Computed values

formula; space group; case; method; result
CrTe3Se8; No. 164; -; rev-vdW-DF2; total magnetic moment per atom 0.17 μ_B/atom
SrBa2B2O6; No. 166; substitutional lanthanum on the strontium site, substitution level 1/4; DFT (r2SCAN); "lattice constant a 5.488 Å; lattice parameter c 19.21 Å; average distance from the dopant site to its 6 nearest neighbors 2.437 Å; relative change in volume per atom 1.095 %"